{"formula": "clean W(110)", "case": "surface W atom (bonded to 10 W, and to Hf of the adsorbate; level with the adsorbate-free surface's top heavy atom) beside intact adsorbed HfCl4, coverage 0.88 per nm²", "xc": "r2SCAN+rVV10", "W-W bond length (min) [Å]": 2.65, "W-W bond length (max) [Å]": 3.27, "W(surface)-Hf(adsorbate) bond distance [Å]": 2.76}